HSE06 gives the (0 1 0) facet of monoclinic Ca₂PbSnO₆ [P2₁/c, monoclinic] (5.8 Å thick film) a theoretical band gap of 2.82 eV.
PET-OMat-S (machine-learned potential) predicts that Pt substituting for Pd in Sr2PdAuIn4 [Amm2] (1 in 4) has a substitution energy of -0.25 eV.
PBEsol predicts that orthorhombic Ga₂PAs [Pmc2₁, orthorhombic] has a volume of 21.3 Å³/atom.
OFR2 predicts that tetragonal Sc₄HfN₄ [I4/m, tetragonal] has a density of states within about 0.4 eV of the Fermi level of 0.328 states/eV per atom.